Calculated properties

antipolar orthorhombic (Pbca) ZrO₂ doped with 3.12 cat.% Ba, charge-compensated by oxygen vacancies on 1.56% of the O sites, Zr₃₁BaO₆₃ SQS supercell, one configuration, matched to the polar phase's (001) plane at +3% biaxial strain, own lowest-energy orientation | DFT (PBEsol) (remark: not checked against measurements) | ΔE vs. polar Pca21 film: -30.3 meV per formula unit
Nb(110) whose terrace holds 3.3 F atoms per nm², etch step *NbF3 + *F → NbF4(g) (the Nb is an adatom, and takes F from the terrace), surface unit cell of 1.23 nm² | rev-vdW-DF2//r²SCAN+rVV10 (remark: not checked against measurements; the open-shell product is less sure) | desorption energy of the gaseous product from its lowest adsorbed form found: 3.39 eV
H2 adsorbed on Rh(111) precovered with 9.9 CO per nm², 1.01 nm² cell | RPBE//rev-vdW-DF2 (remark: the same calculation in rev-vdW-DF2 missed its lab check on clean surfaces) | energy of adsorption (negative = exothermic): 0.32 eV
breakup of the free negative ion CoCl₂⁻ into CoCl and Cl⁻ fragments | ωB97M-V//ωB97X-D3(BJ) (remark: not checked against measurements) | energy of dissociation at 0 K: 3.11 eV
fifth transition state in the aqueous cleavage of the Si-N bond of Si(NH2)2-NH in the ring Si(NH2)2NH(SiH2NH)2 (a cluster model of silicon nitride) by HF with H3O⁺, 3 further explicit waters, etchant at 1 mol/L, its parts already together, associative path; at this point: Si-N breaks | B3LYP-D4/C-PCM | Si(central)–N(leaving) bond length: 2.673 Å | magnitude of the imaginary frequency ν‡: 104 cm⁻¹
tantalum carbide TaC in Fm-3m, Au at the C position | DFT (r2SCAN) | q_Bader(Au): -1.13 e | atomic magnetic moment of gold: 0.0 μ_B | trace of the relaxation volume tensor: 16.5 Å^3 | d_min(Au-Ta): 2.51 Å | d_min(Au-C): 3.17 Å
wurtzite GaN co-doped with Zn (16.7% of cation sites) and Zr (16.7% of cation sites), unstressed, one Ga₃₂Zn₈Zr₈N₄₈ SQS, +P to −P along the lowest unconstrained path located, 48 f.u. switched | DFT (PBEsol) (remark: not checked against measurements) | energy barrier to polarisation reversal, ΔEb: 81.1 meV per formula unit
the gas-phase addition WO2Cl2 + NH3 → W(NH2O)(OH)Cl2 | ωB97X-D3(BJ) | Hirshfeld charge of W in the first reactant: 0.78 e | H–N bond length (reacting bond, second reactant): 1.01 Å | MBO(H–N) for the reacting bond in the second reactant: 1.00
α-cristobalite SiO2(101) with 4.9 single silanols per nm², band of the antisymmetric Mo-Cl stretch of Cl bonded to Mo (the higher in wavenumber of 2 such; one mode per cell) at the reacting site before the step O-MoCl4* + H2O + H2O → O-MoCl3(OH)* + HCl + H2O (earlier: MoCl5 binds at O-H and loses Cl as HCl), 1.6 nm² cell | r²SCAN+rVV10 | average interatomic distance in the bonds that stretch: 2.246 Å | longitudinal Cartesian force constant between the bonded atoms: 14.7 eV/Å²
4H-SiC, Ta at the Si position, 2a site, 4-fold coordinated by C, average neighbour distance 1.88 Å, at the chemical potentials giving the lowest formation energy, μ_Ta = -1.35 eV and μ_Si = -0.59 eV referenced to the elements | r²SCAN with HSE06 band edges (remark: not checked against measurements) | formation energy at the VBM for charge state +1: 1.47 eV | formation energy at the VBM for charge state -1: 7.33 eV | formation energy with the Fermi level at midgap: 3.04 eV
CH₃NH₂/C54-TiSi₂(131) (Si/Ti-terminated, axis convention a < b < c) | rev-vdW-DF2 (remark: this method missed its lab check) | energy of adsorption (negative = exothermic): -1.63 eV | E_f [CH₄(g)/NH₃(g)/H₂(g) reference]: -0.59 eV
protonolysis reaction NbCl₅(g) + H₂O₂(g) → Nb(OOH)Cl₄(g) + HCl(g) | PW6B95-D3(BJ)//ωB97X-D3(BJ) (remark: the same calculation in ωB97M-V missed its lab check on transition metals' reaction enthalpies) | reaction enthalpy ΔHr (298 K): -22.5 kJ/mol
zinc-blende GaP in F-43m, interstitial Mg, charge +2 | DFT (r2SCAN) | on-site IFC of Mg (isotropic): 9.0 eV/Å²
gaseous AlH2Br, name: bromodihydridoaluminium | ωB97X-D3(BJ) | zero-point energy EZP: 0.391 eV
SiCl₂F_ads → SiClF_ads + Cl_ads on silicon-terminated tetragonal MoSi₂(112) | rev-vdW-DF2 (remark: not checked against measurements) | energy change of the surface reaction, each species adsorbed on its own: -0.24 eV
pristine RuAl(110), N atom (in N2; bonded to N) of reacted N2O (split into N2 (on Ru) and O (on Al and Ru)), adsorbed at a surface density of 1.00 × 10¹⁴ per cm² | PBEsol ΔSCF on r²SCAN+rVV10 geometries (remark: its lab check passed, but had no case like this; other products may be lower) | N 1s BE (vs. EF, one-point calibration to experiment): 398.61 eV
electron-induced dipolar dissociation of gaseous SnH(NH₂)₃ into SnH(NH₂)₂⁺ and NH₂⁻ | PBE0-D3(BJ)//ωB97X-D3(BJ) (remark: not checked against measurements) | thermochemical onset at 0 K: 9.11 eV
nitrogen-on-oxygen substitutional defect in amorphous indium-gallium-zinc oxide (In:Ga:Zn molar ratio of 2:1:3), EF at the CBM, chemical potentials referenced to ½N₂ and ½O₂ | hybrid DFT (HSE06) (remark: a learned potential made the glass; not checked against measurements, and a related check on crystals missed; a single hole may be bound too weakly) | standard deviation of the formation energy over sites, charge state 0: 0.20 eV
vapor-phase Mo(CO)(PF₃) splitting into neutral Mo(PF₃) and CO fragments | r²SCAN-D4//ωB97X-D3(BJ) (remark: not checked against measurements; a ground state's spin is unsure) | bond dissociation energy at 0 K: 2.10 eV
CH₃NCH₂O adsorbate on Cu(111) | RPBE//rev-vdW-DF2 (remark: the same calculation in rev-vdW-DF2 missed its lab check) | E_f (vs. CH₄(g), NH₃(g), H₂O(g), H₂(g)): 4.34 eV
monoclinic HfO₂ in P2₁/c, Sn at the Hf position paired with the O self-interstitial, charge state 0, 3-fold coordinated O site, C1 symmetry | RPBE at r²SCAN's lattice | oxygen–oxygen bond distance in the defect centre: 1.498 Å
SiO₂/Si(110), Si atom (bonded to 3 O at 1.62 to 1.64 Å and 1 Si at 2.43 Å; 1.8 Å from the defect's centre; 0.6 Å into the Si from the interface) at a Si vacancy (charge +1; spin moment 1 μB; 1.0 Å into the Si from the interface) in a stack | HSE06 ΔSCF (remark: atoms' shifts narrowly missed their lab check; one small model of the interface; the mean of any spin-split line; atoms move off their sites; the frozen core made Si's shifts 12% too large in test molecules) | Si 2p BE shift (zero at the mean line inside defect-free Si): 3.16 eV
amorphous indium gallium oxide with an atomic In:Ga ratio of 1:1, Ga atom (bonded to 4 O; 2.83 Å from the defect) at an O vacancy holding one H (charge +1; as H on metal; the missing O was bonded to 1 In and 2 Ga; nearest metals Ga at 1.8 Å, Ga at 2.2 Å, In at 2.5 Å, Ga at 2.8 Å and In at 3.6 Å) | HSE06 on r²SCAN geometries (remark: such values missed their lab check; a learned potential made the glass) | ⁷¹Ga quadrupole coupling constant (C_Q): 31.1 MHz
non-crystalline InGaZnO₄ formed by cooling at 270 kelvin per picosecond, O atom (neighbours Ga at 1.93 Å (which has 5 O), Zn at 2.04 Å (4 O), In at 2.19 Å (6 O), In at 2.22 Å (6 O)), no defects, quench #4 | HSE06 ΔSCF on r²SCAN geometries (remark: not checked against measurements; a learned potential made the glass) | ΔBE(O 1s) relative to the O mean in the defect-free film: 0.42 eV
rock salt AlN with Sc on 58.3% of the cation sites, stress-free, one quasi-random Sc28Al20N48 cell | r²SCAN+rVV10 | mean qB(Al): 2.51 e | mean qB(Sc): 1.89 e | mean qB(N): -2.15 e
monoclinic Ga₂O₃, Sb at the Ga position, q = +2 defect on the Ga(oct) site, excl. free-carrier scattering, directional avg. | HSE06 (partly with r²SCAN force constants) + T-matrix and Boltzmann transport (remark: the same calculation in r2SCAN missed its lab check on dopants that give free carriers; the defect's scattering is probably a little low) | defect concentration for a 10% reduction in lattice thermal conductivity at room temperature: 1.3e+20 per cm³
amorphous Al₂O₃ surface with an OH density of 7.2 nm⁻², inhibitor layer of methanesulfonic acid (bound by MeSO3H + OH* → CH3SO3* + H2O), 1.11 nm² surface unit cell | ωB97M-V//r²SCAN+rVV10 (remark: r2SCAN+rVV10 missed its lab check on layers' densities and losses; one patch of a glass that a learned potential made; the slab has a lower form) | maximum coverage before sites run out or added molecules gain over 1.0 eV less than the first: 3.6 molecules per nm²
gas-phase reaction SiO → O + Si | PBE0-D3(BJ) (remark: not checked against measurements) | heat of reaction, ΔH, at 298 K: 760.2 kJ/mol | entropy change on reaction at a temperature of 298 K and a pressure of 1 bar: 117 J/(mol K)
aqueous cleavage of the Si-O bond of Si(OH)2-O in the ring Si(OH)2O(Si(OH)2O) (a cluster model of strained SiO2) by H3PO4, 3 additional explicit water molecules, 1 M etchant, associative mechanism | PBE0-D3(BJ)/SMD//B3LYP-D4 (remark: this method missed its lab check) | ΔG‡ at 25 °C (maximum rise in G from the reactants or any prior minimum): 14.2 kJ/mol | log₁₀(k_TST/s⁻¹) per bond (25 °C, [etchant] = 1 M): 10.3
gaseous GeMe(NH2)2, name: diamido(methyl)germanium | B2GP-PLYP-D3(BJ)//ωB97X-D3(BJ) (remark: not checked against measurements) | vertical ionization potential: 6.96 eV | adiabatic ionization energy: 5.83 eV | vertical electron affinity EA_v: 0.58 eV | electron affinity (adiabatic): 1.33 eV | vertical detachment energy (VDE) of the anion: 2.22 eV
wurtzite AlN with 27.1% Sc on the cation sublattice, (0001) film, -1% biaxial strain, one Al₃₅Sc₁₃N₄₈ SQS | DFT (PBEsol) (remark: the same calculation in r2SCAN+rVV10 missed its lab check) | kt^2: 13.3 %
Cu substituting for Ni at the (011) twin boundary in MnP-type NiSi, substituting on the most compressed Ni site, one solute atom per 0.66 nm² | DFT (r2SCAN) (remark: not checked against measurements) | E_seg relative to a substitutional site in bulk NiSi (negative if bound): 0.00 eV